formula  case  method  remark  result
O_i in a-In-Zn-O (In:Zn = 5:1)  where the defect of charge 0 is a peroxide species, first O coordinated to Zn at 1.95 Å and In at 2.36 Å, second to Zn at 2.12 Å and In at 2.15 Å, E_F at the bottom of the conduction band, with respect to 1/2 O2  DD-PBE0  a learned potential made the glass; not checked against measurements, and a related check on crystals missed; a single hole may be bound too weakly; one site in one model; includes a lasting rearrangement of the glass  energy required to form the defect in charge state -1 0.28 eV
gaseous AlS  name: aluminium monosulfide  binary-encounter-Bethe (BEB) theory on G0W0 levels//ωB97X-D3(BJ)  not checked against measurements  σ_ion (total, electron impact, 10 eV) 0.300 Å²; σ_ion (total, electron impact, 12 eV) 1.46 Å²; σ_ion (total, electron impact, 15 eV) 3.23 Å²; σ_ion (total, electron impact, 20 eV) 5.33 Å²; σ_ion (total, electron impact, 30 eV) 7.54 Å²; σ_ion (total, electron impact, 50 eV) 8.44 Å²